First-principles data

According to r²SCAN+rVV10, zinc-blende manganese telluride has a crystal density of 4.91 g/cc, an energy above the lowest-energy combination of other phases of 29 meV per atom and a cohesion energy of 3.52 eV/atom. Experimentally, MnTe (P63/mmc) has a cohesive energy of 585 kJ/mol (heats of formation). Experimentally, MnTe (α, NiAs type, P63/mmc) has a density of 6.062 g/cm³ (298 K, X-ray unit cell volume). According to r²SCAN+U, Mo2O3(PO4)2 (space group Fmm2) has a crystal density of 3.48 g/cc and an energy above the lowest-energy combination of other phases of 21 meV per atom. At the PBEsol level, HfAlAs (space group P4/nmm) shows a crystal density of 8.55 g/cc, an energy above the lowest-energy combination of other phases of 179 meV per atom and a total DOS at the Fermi energy of 0.49 per eV per atom. At the r²SCAN level, O7 Pb2 Rh2 (space group Fd-3m) shows a crystal density of 9.24 g/cc, an energy above the lowest-energy combination of other phases of -86 meV per atom and a cohesion energy of 4.39 eV/atom. At the r²SCAN level, Au6 Ba1 O4 (space group Fm-3m) shows a crystal density of 6.63 g/cc, an energy above the lowest-energy combination of other phases of 320 meV per atom and a cohesion energy of 3.50 eV/atom. According to r²SCAN, O2 Si3 Y1 (space group P-3m1) has a crystal density of 3.47 g/cc, an energy above the lowest-energy combination of other phases of 72 meV per atom and a cohesion energy of 5.92 eV/atom. According to rev-vdW-DF2, Be1 Ta4 Te4 (space group Pbam) has a crystal density of 9.11 g/cc, an energy above the lowest-energy combination of other phases of -43 meV per atom and a total DOS at the Fermi energy of 0.53 per eV per atom. According to r²SCAN, Al2 N4 Sn1 Zn1 (space group Pc) has a crystal density of 5.16 g/cc, an energy above the lowest-energy combination of other phases of 0 meV per atom and a cohesion energy of 4.74 eV/atom. At the r²SCAN level, B1 Re2 (space group C2/m) shows a crystal density of 18.31 g/cc, an energy above the lowest-energy combination of other phases of 23 meV per atom, a cohesion energy of 7.34 eV/atom and a total DOS at the Fermi energy of 0.31 per eV per atom. At the r²SCAN+rVV10 level, In2 S3 Se1 Zn1 (space group P2/m) shows a crystal density of 4.70 g/cc, an energy above the lowest-energy combination of other phases of 13 meV per atom and a cohesion energy of 3.50 eV/atom. According to r²SCAN+rVV10, In1 S4 Sc1 Tl2 (space group R-3m) has a crystal density of 6.20 g/cc and a cohesion energy of 4.14 eV/atom. According to r²SCAN+U, GeV2O4 (space group Fd-3m) has a crystal density of 5.29 g/cc and an energy above the lowest-energy combination of other phases of 76 meV per atom. At the r²SCAN+rVV10 level, K1 S1 Se1 Te2 Tl3 (space group P21) shows a crystal density of 6.95 g/cc and a cohesion energy of 2.84 eV/atom. According to r²SCAN, Co1 Si3 (space group P-3m1) has a crystal density of 4.37 g/cc, an energy above the lowest-energy combination of other phases of 95 meV per atom, a cohesion energy of 4.89 eV/atom and a total DOS at the Fermi energy of 0.37 per eV per atom. According to r²SCAN, O2 Ta3 (space group P4/mmm) has a crystal density of 13.21 g/cc, an energy above the lowest-energy combination of other phases of 268 meV per atom, a cohesion energy of 7.39 eV/atom and a total DOS at the Fermi energy of 0.52 per eV per atom. At the r²SCAN level, C3 Mo2 Ti1 (space group P63/mmc) shows a crystal density of 7.43 g/cc, a cohesion energy of 6.83 eV/atom and a total DOS at the Fermi energy of 0.294 per eV per atom. According to PBEsol, NbW2C3 (space group P-6m2) has a crystal density of 13.19 g/cc, an energy above the lowest-energy combination of other phases of 87 meV per atom and a total DOS at the Fermi energy of 0.29 per eV per atom. According to PBEsol, Pd4CuH4 (space group I4/m) has a crystal density of 10.21 g/cc, an energy above the lowest-energy combination of other phases of 24 meV per atom and a total DOS at the Fermi energy of 0.25 per eV per atom. According to PBEsol, Ga5 Ir4 P1 (space group Pna21) has a crystal density of 12.72 g/cc, an energy above the lowest-energy combination of other phases of 51 meV per atom and a total DOS at the Fermi energy of 0.08 per eV per atom. At the r²SCAN level, Ag2 Li1 O3 (space group Pmmn) shows a crystal density of 6.36 g/cc, an energy above the lowest-energy combination of other phases of 47 meV per atom, a cohesion energy of 3.24 eV/atom and a total DOS at the Fermi energy of 0.27 per eV per atom. According to r²SCAN+rVV10, HgCdP4 (space group Pc) has a crystal density of 5.28 g/cc, an energy above the lowest-energy combination of other phases of 26 meV per atom and a cohesion energy of 2.80 eV/atom. At the r²SCAN level, Cs2 F9 Ge3 Tl1 (space group P1) shows a crystal density of 4.40 g/cc, an energy above the lowest-energy combination of other phases of 84 meV per atom and a cohesion energy of 4.00 eV/atom. At the r²SCAN level, Cd1 Pd6 Rh4 Si5 (space group Pm) shows a crystal density of 9.43 g/cc, a cohesion energy of 5.07 eV/atom and a total DOS at the Fermi energy of 0.268 per eV per atom. At the r²SCAN level, O6 Sn1 Ta2 (space group Pnma) shows a crystal density of 7.73 g/cc, an energy above the lowest-energy combination of other phases of 55 meV per atom and a cohesion energy of 6.71 eV/atom. At the r²SCAN level, CsCu2Se2 (space group I4/mmm) shows a crystal density of 5.77 g/cc, an energy above the lowest-energy combination of other phases of -18 meV per atom, a cohesion energy of 3.36 eV/atom and a total DOS at the Fermi energy of 0.52 per eV per atom. According to r²SCAN, Zn2AlPN4 (space group Aem2) has a crystal density of 4.89 g/cc and a cohesion energy of 4.47 eV/atom. At the r²SCAN+rVV10 level, aluminum phosphide (space group P63mc) shows a crystal density of 2.35 g/cc, an energy above the lowest-energy combination of other phases of -559 meV per atom and a cohesion energy of 4.37 eV/atom. In experiments on AlP (F-43m), the cohesive energy is 193 kcal/mol (four-coordinate structure). In experiments on AlP (cubic, F-43m), the density is 2.4 g/cm³ (300 K). According to r²SCAN, Ac1 Al2 La1 O6 (space group Fm-3m) has a crystal density of 7.65 g/cc, an energy above the lowest-energy combination of other phases of 7 meV per atom and a cohesion energy of 6.77 eV/atom. According to r²SCAN+rVV10, TlLaSe2 (space group Fd-3m) has a crystal density of 6.60 g/cc, an energy above the lowest-energy combination of other phases of 10 meV per atom and a cohesion energy of 4.63 eV/atom. According to r²SCAN, Zn3TiVN5 (space group P21) has a crystal density of 5.19 g/cc, an energy above the lowest-energy combination of other phases of 0 meV per atom and a cohesion energy of 4.55 eV/atom. According to r²SCAN+rVV10, Al3 Dy3 Ge2 Ni1 (space group P-62m) has a crystal density of 7.54 g/cc, an energy above the lowest-energy combination of other phases of -30 meV per atom and a total DOS at the Fermi energy of 0.45 per eV per atom. At the r²SCAN level, TlAl3Te5 (space group R32) shows a crystal density of 5.02 g/cc, an energy above the lowest-energy combination of other phases of 3 meV per atom and a cohesion energy of 3.25 eV/atom.